Computed values

crystal	space group	case	method	remark	result
the reaction PtCl2(CO)2* + Si* → PtCl(CO)2* + SiCl* on Si-terminated PtSi(011) (axes b < a < c)	-	-	harmonic transition-state theory on RPBE//rev-vdW-DF2	a pose with a barely broken bond is lower; the saddle has no imaginary mode on a rigid slab	log10 of the forward rate constant in s⁻¹ (200 °C, per site at unit coverages) 7.6; log10 of the forward rate constant in s⁻¹ (300 °C, per site at unit coverages) 8.1; log10 of the forward rate constant in s⁻¹ (400 °C, per site at unit coverages) 8.5
BPSG dielectric containing three boron and two phosphorus atoms per 14 silicon atoms (represented by Si28B6P4O75)	-	reaction B-O + H2 → B-H + H-O of one molecule with one B-O bond, at a representative 1.37 Å B–O bond, attacked B coordinated by 3 O, leaving O by 1 B and 1 Si, B–O–Si angle 138°	r2SCAN on r2SCAN+rVV10 geometries	not checked against measurements; the glass is a bond-switching model	energy of the molecule beside the bond before it reacts (relative to the free gas and the empty glass) -0.01 eV
a free-standing (112) film of 8 cation layers cut from tetragonal (P42/nmc) Hf0.5Zr0.5O2	-	indexed on a 3.6 × 3.6 × 5.2 Å cell, Hf and Zr in alternate planes, at +3% biaxial strain, bare	r2SCAN+rVV10	not checked against measurements; it may have no barrier to the lower form; only metastable; the k-mesh can miss a band edge	ionisation energy (mean of both faces) 6.38 eV; electron affinity (mean of both faces) 2.23 eV; computed band gap (counting any surface states) 4.2 eV
cubic GaP	F-43m	intrinsic stacking fault (ISF) on (111), ε_∥ = −2% (biaxial, in-plane, tension positive), repeat distance 44 Å	DFT (r2SCAN)	not checked against measurements; a shift away from the gap comes only from the repetition	computed band gap narrowing 0.006 eV; valence band edge relative to the perfect crystal's 0.022 eV; conduction band edge relative to the perfect crystal's 0.015 eV
a free-standing (112) film of 8 cation layers cut from tetragonal (P42/nmc) HfO2	-	indexed on a 3.6 × 3.6 × 5.2 Å cell, with 4 H2O taken up on each face per 36 Å² cell	r2SCAN+rVV10	this method missed its lab check; it may have no barrier to the lower form; only metastable	surface energy (mean of both faces, relative to the crystal and free H2O at 0 K) -0.6 J/m2; energy change from the bare film (per H2O taken up, negative if favorable) -1.500 eV
Si(111), with one H on each top Si atom	-	F atom (bonded to Si of the surface) of reacted NF3 (split into F2N (on Si) and F (on Si)), coverage 0.87 per nm²	r2SCAN ΔSCF on r2SCAN+rVV10 geometries	not checked against measurements; other products may be lower	core-level F 1s binding-energy shift (relative to F bonded to N in gaseous NF3) -4.37 eV; initial-state part of the F 1s shift (relative to F bonded to N in gaseous NF3) -2.34 eV; final-state (screening) part of the F 1s shift (relative to F bonded to N in gaseous NF3) -2.03 eV
clean CoSi2(111) surface with Si–Co–Si trilayer termination	-	N atom (bonded to H, C and Si, and to Si of the surface) of intact adsorbed SiH2(NHtBu)2, adsorbate coverage of 0.91 per nm²	RPBE ΔSCF on r2SCAN+rVV10 geometries	its lab check passed, but had no case like this; at best metastable, as a reacted form is lower	core-level N 1s binding energy (from the Fermi level, calibrated to one measured line) 399.15 eV
amorphous Ga-Zn-O with Ga:Zn = 5:1	-	O atom (bonded to 2 Ga and 1 Zn; 2.90 Å from the defect) at an O vacancy (charge +2; the missing O was bonded to 3 Ga; nearest metals Ga at 2.3 Å, Ga at 2.3 Å, Ga at 2.6 Å, Ga at 2.8 Å and Ga at 3.5 Å)	LAK on r2SCAN geometries	such values missed their lab check; a learned potential made the glass	quadrupole coupling C_Q of ¹⁷O -3.42 MHz
otherwise hydrogen-covered silicon (001)-(2×1) surface	-	reaction SiH2Cl2(g) → SiH2Cl* + Cl* (dissociative adsorption; SiH2Cl goes to the Si atom and Cl to the Sb atom) at the two atoms of one dimer (bare Si and bare Sb), surface supercell of 2.36 nm²	r2SCAN+rVV10	this method missed its lab check on barriers; other bonds change too; the surface rearranged as it relaxed	activation barrier (from the start of the path) 0.97 eV; transition-state energy (relative to the separated reactants) 0.63 eV; reverse barrier 0.68 eV; overall barrier (largest rise from any state to a later one) 0.97 eV
rhombohedral In3Te4	R-3m	r²SCAN geometry	r2SCAN + SOC + Boltzmann transport with a constant mean free path	the same calculation in r2SCAN missed its lab check; without dispersion, so weakly bound layers or chains may lie too far apart; so anisotropic that a polycrystal's value can lie far from the mean	ordinary weak-field Hall coefficient at 295 K (negative if electron-like) (field along a) -30.9 ×10⁻¹⁰ m³/C; ordinary weak-field Hall coefficient at 295 K (negative if electron-like) (field along c) -14.5 ×10⁻¹⁰ m³/C; ordinary weak-field Hall coefficient at 295 K (negative if electron-like) (averaged over directions) -25.4 ×10⁻¹⁰ m³/C
SiCl3CH2CHCH2 adsorption on Ni-terminated δ-Ni2Si(100), axes ordered b < a < c	-	-	RPBE//rev-vdW-DF2	the same calculation in rev-vdW-DF2 missed its lab check	adsorption energy (negative if bound) -0.40 eV; formation energy (against CH4(g), SiH4(g), HCl(g) and H2(g)) 0.73 eV
3C-SiC	F-43m	Ni on Si's site, charge -1, 3 unpaired electrons, no free-carrier scattering	r2SCAN + T-matrix and Boltzmann transport	this method missed its lab check on dopants that give free carriers; the defect's scattering is probably a little low; leaves out scattering by the defect's spin or reorientation; may not be converged in the phonon mesh	lattice thermal conductivity at 300 K (1e17 defects/cm³) 504 W/(m K); lattice thermal conductivity at 300 K (1e18 defects/cm³) 491 W/(m K); lattice thermal conductivity at 300 K (1e19 defects/cm³) 419 W/(m K); lattice thermal conductivity at 300 K (1e20 defects/cm³) 258 W/(m K); lattice thermal conductivity at 300 K (1e21 defects/cm³) 124 W/(m K)
amorphous In-Ga-O with In:Ga = 1:1	-	O atom (bonded to 2 In and 2 Ga; 3.45 Å from the defect) at an O vacancy holding two H (charge +2; as one H on metal and a hydroxyl; the missing O was bonded to 1 In and 2 Ga; nearest metals Ga at 1.6 Å, In at 2.1 Å, Ga at 2.7 Å, Ga at 3.0 Å and In at 3.2 Å)	DFT (r2SCAN)	not checked against measurements; a learned potential made the glass; without the cell's charged background, about 0.2 eV higher per unit of positive charge; with the core hole its sign may differ	initial-state O 1s binding-energy shift (relative to its element's mean in the defect-free film) -0.05 eV; initial-state O 1s binding-energy shift (relative to the same atom without the defect) -0.18 eV
CHC(a) → CH(a) + C(a) on IrSi(011) (Si termination, b < a < c)	-	-	rev-vdW-DF2	the barrier may be too low, as DFT didn't follow the whole path	C-C distance in the transition state (breaking bond) 2.64 Å; magnitude of the transition state's imaginary frequency (rigid slab) 217 cm-1; net Bader charge on the adsorbate in the transition state -1.15 e; zero-point correction to the forward barrier -0.10 eV
amorphous In-Ga oxide (In:Ga = 1:2)	-	In atom (bonded to 5 O; to 6 O without the defect; 2.59 Å from the defect) at interstitial H (charge -1; as a hydroxyl; nearest metals In at 2.6 Å, In at 2.8 Å, Ga at 2.9 Å, Ga at 3.0 Å and Ga at 3.4 Å)	DFT (r2SCAN)	not checked against measurements; a learned potential made the glass; metals trap two of the electrons, and in HSE06 such forms are almost never as stable as charge +1; without the cell's charged background, about 0.2 eV higher per unit of positive charge; with the core hole its sign may differ	initial-state In 1s binding-energy shift (relative to its element's mean in the defect-free film) 0.10 eV; initial-state In 1s binding-energy shift (relative to the same atom without the defect) -0.41 eV
cubic MgO	Fm-3m	substitutional iron impurity at the magnesium site (FeMg), charge state +1, 5 unpaired electrons	DFT (r2SCAN)	-	displacement of Fe from the lattice site 0.00 Å
bixbyite In2O3	-	substitutional chromium impurity at the indium site (CrIn), charge +1, spin 1, on the In site with 6 O at a mean 2.19 Å, about C2 symmetry, nucleus: Cr with 6 O at 1.90 to 2.12 Å, part of the defect and with the most spin	DD-PBE0 on HSE06 geometries	transition-metal guests' couplings missed their lab check; the orbital term is left out, and may be large	isotropic ⁵³Cr hyperfine coupling a 27.8 MHz; axial ⁵³Cr hyperfine coupling b (A∥ = a + 2b) -7.15 MHz
metal–insulator–metal stack of o-Hf0.5Zr0.5O2 and two W(001) contacts, enriched in oxygen by 6.0 atoms per nm²	-	O atom (bonded to 1 W at 2.05 Å and 2 Zr at 2.14 to 2.19 Å; 2.6 Å from the defect's centre; 2.0 Å into the orthorhombic Hf0.5Zr0.5O2 from the electrode's outer plane that the polarization points towards) at H on O's site (1.1 Å outside the electrode's outer plane that the polarization points towards) in a stack	LAK ΔSCF on r2SCAN geometries	atoms' shifts narrowly missed their lab check; one small model of the interface; the stack has a lower, rebuilt form; includes a wider rearrangement of the stack	core-level O 1s binding-energy shift (relative to the same atom without the defect) 0.49 eV
pristine W(110)	-	reaction Hf(OiPr)4 → Hf(OiPr)3* + OiPr* (Hf(OiPr)4 = tetraisopropoxohafnium) at a full inhibitor layer of butanethiol (bound by BuSH → C4H9* + S* + ½ H2; 2.7 per nm²), less one molecule per cell,, supercell area of 1.48 nm²	r2SCAN+rVV10	an unconfirmed saddle; the inhibitors move aside, over an unknown barrier	reacting Hf-O distance at the transition state 2.94 Å; reacting Hf-W distance at the transition state 3.03 Å; reacting O-W distance at the transition state 1.97 Å
bare Rh(111)	-	O atom (bonded to N) of intact adsorbed N2O, coverage 1.01 per nm²	PBEsol ΔSCF on r2SCAN+rVV10 geometries	not checked against measurements; at best metastable, as a reacted form is lower	core-level O 1s binding-energy shift (relative to O bonded to N in gaseous N2O, after adding the adsorbate-free surface's work function) -5.80 eV
free-standing (110) slab of monoclinic (P21/c) ZrO2 with 7 cation layers	-	without adsorbed species	HSE06 on r2SCAN+rVV10 geometries	not checked against measurements; the k-mesh can miss a band edge	electron affinity (from the bulk band edge, face with the higher vacuum level) 1.61 eV; electron affinity (from the bulk band edge, face with the lower vacuum level) 1.55 eV
Ir(EtCp)(cod) adsorbed on Ir(111) precovered with 5.0 O per nm²	-	1.61 nm² cell, cod: 1,5-cyclooctadiene	rev-vdW-DF2	-	shortest bond from adsorbate C to surface Ir 2.26 Å; longest C-C bond length within the adsorbate 1.54 Å; longest Ir-C bond length within the adsorbate 2.35 Å
interstitial molecular O2 in low-density amorphous InGaZnO4 (ρ = 5.24 g/cm³)	-	charge -2, as a peroxide ion, with O bonded to Ga at 1.93 Å, Zn at 2.06 Å, and O bonded to Zn at 2.07 Å, Zn at 2.09 Å	DFT (r2SCAN)	a learned potential made the glass	O-O bond length 1.501 Å; highest harmonic wavenumber of the defect's atoms, with the host held 834 cm-1; mean Bader charge of that O -0.70 e
tetragonal AlN2Ti	I41/amd	vacancy-assisted nickel migration, ordered-alloy cell, substitutional defect at N as a complex with a N monovacancy	PBEsol on r2SCAN geometries	not checked against measurements	solute-vacancy binding energy (positive if they attract) 0.75 eV